Calculated properties

compound  system  theory  remark  nuclear quadrupole coupling constant C_Q of ¹⁷O [MHz]
low-density a-InGaZnO4 model with ρ = 5.24 g·cm⁻³  O atom (bonded to 1 Ga and 2 Zn; 2.98 Å from the defect) at an O vacancy holding one H (charge -1; as H on metal; the missing O was bonded to 2 Ga and 1 Zn; nearest metals Ga at 1.7 Å, Ga at 1.8 Å, Zn at 3.1 Å, Zn at 3.3 Å and In at 3.4 Å)  HSE06 on r²SCAN geometries  such values missed their lab check; a learned potential made the glass; metals trap two of the electrons, and in HSE06 such forms are almost never as stable as charge +1  4.74
non-crystalline In–Ga–Zn oxide with [In]:[Ga]:[Zn] = 1:3:2  O atom (bonded to 2 Ga and 2 Zn at 1.90 to 2.03 Å), sample 7, generated by quenching, no defect introduced  HSE06 on r²SCAN geometries  such values missed their lab check; a learned potential made the glass  -2.12